wurtzite GaN (space group P63mc, no. 186), (Al_Ga + Mn_Ga) complex, charge +1, spin 3/2, about C1 symmetry, nucleus: Ga with 4 N at 1.94 to 2.00 Å, 3.2 Å from the atom with the most spin | HSE | ⁶⁹Ga quadrupole coupling constant: 16.7 MHz | asymmetry parameter η: 0.27 | local spin population from Voronoi analysis: 0.010 electrons | site-projected net spin of s character (PAW sphere): 0.004 electrons | integrated p spin density inside the atomic PAW sphere: 0.007 electrons